{"compound": "ordered In0.5Sc0.5N", "space_group": "P-4m2, no. 115", "method": "PBE0", "calculated band-gap energy [eV]": 3.0}
{"compound": "rutile O2Os", "method": "TPSS", "calculated band-gap energy [eV]": 0.0}